Calculated properties

Q: What does LDA give for Ni3O (space group P6322)?
A: The net moment is 0.00 μB/atom.

Q: What does PBEsol+SOC give for hcp cobalt (space group P6<sub>3</sub>/mmc, no. 194) (under uniaxial strain of -1.6% in the [1-100] direction)?
A: The net moment is 1.54 μB/atom.
Experimentally, unstrained Co (P63/mmc) has a saturation moment per atom of 1.72 μB (extrapolated to 0 K).

Q: What does HISS give for Hf<sub>3</sub>VCo<sub>4</sub> (space group P4/mmm, no. 123) (under biaxial strain of +2% in the (001) plane)?
A: The net moment is 0.63 μB/atom.

Task: estimate the HSE06 result for MgCdCo<sub>2</sub>Ni<sub>2</sub>In<sub>2</sub> (space group P-4m2, no. 115) (at a pressure of 2 GPa).
Answer: net moment 0.43 μB/atom